Calculated properties

Compound, System, Method, Remark, C_Q(¹¹⁵In) [MHz]
reduced-density amorphous InGaZnO₄ (ρ = 4.75 g cm⁻³), "In atom (bonded to 5 O; to 6 O without the defect; 2.42 Å from the defect) at an O vacancy (charge 0; the missing O was bonded to 3 In; nearest metals In at 1.9 Å, In at 2.1 Å, In at 2.4 Å, Ga at 3.3 Å and Ga at 3.6 Å)", HSE06 on r²SCAN geometries, "such values missed their lab check, which had only other elements; a learned potential made the glass", 215